Calculated properties

Zn₁₃Ti in C2/m, monoclinic; r2SCAN; Ti 3d PDOS at E_F (states/eV/Ti atom) 1.49; Zn 3d PDOS at E_F (states/eV/Zn atom) 0.009
Bi₂LaSb₂ in Cmcm, orthorhombic; r2SCAN+rVV10; La 5d PDOS at E_F (states/eV/La atom) 0.27; La 4f PDOS at E_F (states/eV/La atom) 0.072; Bi 6s PDOS at E_F (states/eV/Bi atom) 0.026; Bi 6p PDOS at E_F (states/eV/Bi atom) 0.44; Sb 5s PDOS at E_F (states/eV/Sb atom) 0.019; Sb 5p PDOS at E_F (states/eV/Sb atom) 0.23
Sc3Co8Al in R3m; r2SCAN; Sc 3d PDOS at E_F (states/eV/Sc atom) 0.46; Co 3d PDOS at E_F (states/eV/Co atom) 1.20; Al 3p PDOS at E_F (states/eV/Al atom) 0.52
Ga₈Pt₃Sr₃ in C2/m, monoclinic; r2SCAN; Sr 4d PDOS at E_F (states/eV/Sr atom) 0.29; Pt 5d PDOS at E_F (states/eV/Pt atom) 0.19; Ga 4s PDOS at E_F (states/eV/Ga atom) 0.043; Ga 4p PDOS at E_F (states/eV/Ga atom) 0.28